DFT results

Crystal	Symmetry	System	Functional	Calculated direct gap Eg,dir [eV]	E_strain [meV/atom]	Tension-positive uniaxial stress [GPa]
BiLaO4	C2/c	-1% uniaxial strain along [010]	HSE06	2.666	0.741	-1.281